Calculated properties

PBEsol predicts that Rb2PdO2 (space group Immm, #71) has a static dielectric constant of 10.